First-principles data

Task: estimate the r2SCAN result for AuVS2 (R-3m, no. 166).
Answer: bulk modulus 106 GPa

Task: estimate the PBEsol result for Ba2Nb2O7 (C2/m, no. 12) (-1.5% strain applied along the [010] axis) (remark: without LO-TO splitting).
Answer: highest zone-center phonon 880 cm-1

Task: estimate the r2SCAN result for K2Ca2BiAs (P4mm).
Answer: volume 37.1 Å³/atom

Q: What does PET-MAD-S 1.6 (machine-learned potential) give for BaCaS2 (R-3m) (+1.6% biaxial strain in the (0001) plane, other dimensions held)?
A: The energy relative to the unstrained cell is 5.278 meV/atom and the mean in-plane stress, positive in tension is 1.840 GPa.

Task: estimate the r2SCAN result for ordered Sn0.125Si0.875 (R3, no. 146) (biaxial ε∥ = +3%, (0001) plane).
Answer: energy relative to the unstrained cell 17.11 meV/atom and mean in-plane stress, positive in tension 4.467 GPa

Q: What does PET-OMat-S (machine-learned potential) give for Rb2LaBiS4 (P2/m, no. 10) (under 4 GPa)?
A: The lowest optical phonon at the zone centre (negative if imaginary) is 49.37 cm⁻¹.

Task: estimate the MACE-MPA-0+D3(BJ) (machine-learned potential) result for magnesium telluride (MgTe) (R-3m, no. 166) (+1% equibiaxial strain in (0001), other strain components zero) (remark: without LO-TO splitting).
Answer: highest zone-center phonon 247 cm-1

Q: What does r2SCAN give for CsLiCdF6 (P312, no. 149) (remark: doubtful: two programs disagree under PBEsol)?
A: The lattice constant c is 6.548 Å and the mean distance from the Cd site to its 6 nearest neighbours is 2.063 Å.